DFT results

AuBi2La (P4/nmm) by r2SCAN+rVV10 => shear modulus 23.6 GPa, Young's modulus 63.2 GPa, Poisson ratio 0.34, density 11.3 g/cm³, hydrostatic bulk modulus 66.3 GPa, universal anisotropy index 0.64
Al2CaCu4 (I4/mmm) by r2SCAN => shear modulus 50.5 GPa, Young's modulus 130 GPa, Poisson ratio 0.29, density 5.55 g/cm³, hydrostatic bulk modulus 102 GPa, universal anisotropy index 0.39
cubic Cl3CsPb by r2SCAN+rVV10 => shear modulus 11.0 GPa, Young's modulus 29.1 GPa, Poisson ratio 0.32, density 4.16 g/cm³, hydrostatic bulk modulus 26.6 GPa, universal anisotropy index 4.0; vs measured: shear modulus 5.67 GPa (cubic perovskite, single crystal, 323 K, isotropic Hill average from single-crystal elastic constants, ultrasonic pulse), Poisson's ratio 0.373 (cubic perovskite, single crystal, 323 K, isotropic Hill average from single-crystal elastic constants, ultrasonic pulse), density 4.168 g/cm³ (cubic perovskite, 323 K, X-ray density), bulk modulus 20.5 GPa (cubic perovskite, single crystal, 323 K, adiabatic, Hill average from single-crystal elastic constants, ultrasonic pulse)
Al2Ba3Ge4 (C2/m) by r2SCAN => shear modulus 32.9 GPa, Young's modulus 79.9 GPa, Poisson ratio 0.21, density 5.14 g/cm³, hydrostatic bulk modulus 46.1 GPa, universal anisotropy index 0.52